DFT results

formula; symmetry; system; functional; remark; result
indium gallium zinc oxide; P2/m, no. 10; N_O, cations ordered, O site, first shell of 2 Ga + 2 Zn with mean distance 1.99 Å, m_tot = 2 μB at q = +1 and 1 μB at q = 0, metastable (not lowest-energy) state at q = 0; HISS; "one charge is never the lowest (negative U); this method missed its lab check"; "trap level Et − Ev (0/+) 1.27 eV; trap depth Ec − Et (0/+) 2.77 eV"
Mg-doped m-ZrO2 (P21/c), 3.12 cat% Mg, with 1.56% compensating O vacancies; -; film constrained in plane to the (001) net of the polar phase, biaxially strained by 0%, own lowest-energy orientation, alloy modeled by one Zr31MgO63 SQS; r²SCAN; not checked against measurements; "smallest pseudocubic lattice constant 5.070 Å; intermediate pseudocubic lattice parameter 5.277 Å; longest pseudocubic lattice parameter 5.314 Å"